Crystal  System  Functional  Result
aqueous [MoO2(H2O)4]²⁺  distorted octahedral, singlet  B3LYP-D4/C-PCM with no outer waters  Mo–O bond length for the oxo ligand 1.677 angstrom; shortest Mo–OH2 bond length 2.088 angstrom; length of the longest molybdenum–water bond 2.230 angstrom
[MoO4]²⁻(aq)  tetrahedral coordination, spin singlet  B3LYP-D4/C-PCM with no outer waters  Mo–O bond length for the oxo ligand 1.773 angstrom